DFT results

Crystal, Symmetry, Case, Method, Result, expt.
Mo2SeTe3, -, 2D form, PBEsol, lattice parameter a 3.428 angstrom; cell parameter along the b axis 5.931 angstrom; mean nearest-neighbour (NN) spacing 2.610 angstrom; thickness d from the bottommost to the topmost atom 3.676 angstrom; minimum first-shell distance around Se 2.521 angstrom; maximum first-shell Se–neighbour separation r_max 2.531 angstrom, -
orthorhombic Ho2DyMn, Pnma, -, PBE, lattice parameter a 7.135 angstrom; cell parameter along the b axis 9.394 angstrom; c 6.287 angstrom, -
cubic WCl6 (tungsten(VI) chloride), Im-3m, -, r2SCAN+rVV10, lattice parameter a 7.803 angstrom; density 2.772 g/cm3; mean nearest-neighbour (NN) spacing 2.289 angstrom; minimum first-shell distance around W 2.289 angstrom; maximum first-shell W–neighbour separation r_max 2.289 angstrom, WCl6 (hexagonal): density 3.52 g/cm³
TaNb4N5, Amm2, +2.4% biaxial strain in the (010) plane, PBEsol, lattice parameter a 2.928 angstrom; cell parameter along the b axis 2.896 angstrom; c 26.00 angstrom; density 9.380 g/cm3; mean nearest-neighbour (NN) spacing 2.235 angstrom; minimum first-shell distance around Ta 2.230 angstrom, -
orthorhombic Cr4PtSi, Pccm, -, PBE, lattice parameter a 5.643 angstrom; cell parameter along the b axis 5.692 angstrom; c 4.933 angstrom, -
Ga2Al2SnO8, C2/m, -, PBE, lattice parameter a 12.01 angstrom; cell parameter along the b axis 3.068 angstrom; c 9.607 angstrom; density 4.950 g/cm3; mean nearest-neighbour (NN) spacing 1.889 angstrom; lattice angle β of the conventional cell 123.5 degrees, -
high tridymite (silicon(IV) oxide), -, (11-20) in-plane biaxial strain of -2%, PBE, lattice parameter a 5.254 angstrom; c 8.487 angstrom; density 1.929 g/cm3; mean nearest-neighbour (NN) spacing 1.612 angstrom; minimum first-shell distance around Si 1.607 angstrom; maximum first-shell Si–neighbour separation r_max 1.619 angstrom, "unstrained SiO2 (high tridymite, P63/mmc): a = 5.03, c = 8.22 Å (high-temperature form), density 2.2 g/cm³ (given as specific gravity)"
wurtzite CuCl, P63mc, +2% biaxial strain in the (0001) plane, PBE, lattice parameter a 3.907 angstrom; c 6.218 angstrom; density 4.000 g/cm3; mean nearest-neighbour (NN) spacing 2.372 angstrom; minimum first-shell distance around Cu 2.372 angstrom; maximum first-shell Cu–neighbour separation r_max 2.373 angstrom, "unstrained CuCl (nantokite, F-43m): density 4.136 g/cm³ (synthetic); unstrained CuCl (wurtzite, P63mc): a = 3.91, c = 6.42 Å (298 K)"